compound	symmetry	theory	result
TlCeS2O8	R-3m	r²SCAN+U	distance to the next valence band of its spin 1.93 eV; distance to the valence top of the other spin 1.96 eV
Ti3O5	P2/c	r²SCAN+U	distance to the next valence band of its spin 0.00 eV